Computed values

| Formula | Case | Theory | Remark | Isotropic component of the ¹⁷⁷Hf hyperfine tensor [MHz] | ¹⁷⁷Hf anisotropic hyperfine parameter b (A∥ = a + 2b) [MHz] |
|---|---|---|---|---|---|
| monoclinic HfO₂ | substitutional Cr impurity at the Hf site (CrHf), charge 0, spin 1, about C1 symmetry, nucleus: Hf with 7 O at 2.03 to 2.24 Å, 3.09 Å from the atom with the most spin | PBEsol on HSE06 geometries | hardly checked against measurements for such a metal; the isotropic part lacks core polarization | 17.6 | 0.83 |